| Formula | Space group | Method | Bulk modulus B [GPa] |
|---|---|---|---|
| Y2NiRh2Si3 | Amm2 | DFT-r2SCAN | 148 |